Simulation summary

When rhombohedral Ga2Y2Se (#166) is calculated with MGGAC, the density of states within about 0.2 eV of the Fermi level is 0.197 states/eV per atom.
When orthorhombic SnGaZnSb3 (#44) is calculated with DFT-r2SCAN, the density of states within about 0.2 eV of the Fermi level is 0.019 states/eV per atom, the shear modulus (Hill average) is 28.04 GPa, the Young's modulus (Hill average) is 70.63 GPa, the Poisson's ratio (Hill average) is 0.259, the longitudinal speed of sound in a polycrystal is 3.935 km/s and the transverse speed of sound in a polycrystal is 2.243 km/s.
When tetragonal RuNb8 (#139) (-0.5% uniaxial deformation along [100]) is calculated with SG4, the density of states within about 0.2 eV of the Fermi level is 0.991 states/eV per atom.
We ran DFT-PBEsol on rhombohedral NiPdMn2Sb2 (#160) (+1% (0001) biaxial strain) and found that its density of states within about 0.2 eV of the Fermi level is 0.270 states/eV per atom, its spin polarisation near the Fermi level is 78.71 %, its largest spin moment on one atom is 3.769 μB, its energy relative to the unstrained cell is 1.891 meV/atom and its mean in-plane stress, positive in tension is 1.734 GPa.
When tetragonal AlFe3Ti2 (#123) is calculated with OFR2, the density of states within about 0.2 eV of the Fermi level is 0.943 states/eV per atom.
We ran DFT (LDA) on alpha-SnO (#129) (-1.2% uniaxial deformation along [110]) and found that its density of states within about 0.2 eV of the Fermi level is 0.049 states/eV per atom, its energy relative to the unstrained cell is 1.523 meV/atom and its uniaxial stress, positive in tension is -2.357 GPa.
We ran DFT-HSE06 on NpAsS (P4/nmm) (+1% biaxial strain in the (001) plane) and found that its density of states within about 0.2 eV of the Fermi level is 0.252 states/eV per atom, its spin polarisation near the Fermi level is 46.53 % and its largest spin moment on one atom is 3.491 μB.
When orthorhombic Pd5V (#65) (-0.8% (100) biaxial strain) is calculated with DFT-PBEsol, the density of states within about 0.2 eV of the Fermi level is 1.021 states/eV per atom, the spin polarisation near the Fermi level is 23.86 %, the largest spin moment on one atom is 0.503 μB, the energy relative to the unstrained cell is 1.339 meV/atom and the mean in-plane stress, positive in tension is -1.890 GPa.
When tetragonal CdCuGe2As4 (#82) (-1.2% (001) biaxial strain) is calculated with DFT-HSE06 (remark: doubtful: the average over energy may be far from the value at the Fermi level itself, and can even change the other way), the density of states within about 0.2 eV of the Fermi level is 0.379 states/eV per atom.
We ran rMS-RPBEl on tetragonal Pd2NpSi2 (#139) (remark: not the ground state) and found that its density of states within about 0.2 eV of the Fermi level is 1.911 states/eV per atom, its spin polarisation near the Fermi level is 65.89 % and its largest spin moment on one atom is 3.595 μB.
When rhombohedral SnSi8C (#160) is calculated with r2SCAN+SOC, the density of states within about 0.2 eV of the Fermi level is 0.105 states/eV per atom.
We ran DFT-PBEsol on B2 WMo (Pm-3m) (+1% biaxial strain in the (001) plane) and found that its density of states within about 0.2 eV of the Fermi level is 0.529 states/eV per atom, its mean Fermi velocity is 6.277 10⁵ m/s, its energy relative to the unstrained cell is 5.244 meV/atom and its mean in-plane stress, positive in tension is 5.644 GPa.
We ran MS0 on hexagonal GaZnFe4N2 (#187) and found that its density of states within about 0.2 eV of the Fermi level is 0.384 states/eV per atom, its spin polarisation near the Fermi level is -14.13 % and its largest spin moment on one atom is 2.543 μB.
We ran OFR2 on monoclinic ZnPbSSe (#10) and found that its density of states within about 0.2 eV of the Fermi level is 0.199 states/eV per atom.
When tetragonal Ti2Mn2CSi2 (#139) (at the lattice parameters of Mn2Zr2CSi2) is calculated with DFT-PBEsol, the density of states within about 0.2 eV of the Fermi level is 0.776 states/eV per atom, the spin polarisation near the Fermi level is -5.58 %, the shear modulus (Hill average) is 79.30 GPa, the Young's modulus (Hill average) is 193.8 GPa, the elastic constant C11 is 286.2 GPa and the elastic constant C12 is 91.21 GPa.
When cubic Zr4BN3 (#221) (at 4 GPa) is calculated with DFT (LDA), the density of states within about 0.2 eV of the Fermi level is 0.318 states/eV per atom.